Calculated properties

- rock-salt BaS (Fm-3m), -1% uniaxial strain along [110]: PBEsol lowest optical phonon at the zone centre (negative if imaginary) 145.4 cm⁻¹
- PtW2Ge5 (P4/mmm, #123): r2SCAN volume 15.9 Å³/atom
- MoSSe, 2D sheet, in the ZrSSe lattice: PBE mean distance to the nearest neighbour 2.545 Å, height between the outermost atoms 2.781 Å, mean distance from the Mo site to its 6 nearest neighbours 2.572 Å
- ordered Ba0.5Sr0.5TiO3 (Amm2, #38): vdW-DF-C09 (remark: doubtful: it includes the strain energy of another functional's geometry) energy relative to the Imm2 order -6.441 meV/atom